With ωB97M-V//ωB97X-D3(BJ), we obtain for gaseous OsOF (name: fluorooxoosmium) an Os 6s weight in the excess-electron MO of the relaxed anion of 64 %, an Os 5d weight in the excess-electron MO of the relaxed anion of 30 %, an O 2p weight in the excess-electron MO of the relaxed anion of 6 % and a root-mean-square radius of the excess electron's orbital at the optimized anion geometry of 1.7 Å.